According to r2SCAN meta-GGA, LiLu2Ir (Fm-3m) has a formation energy of -0.7 eV/atom.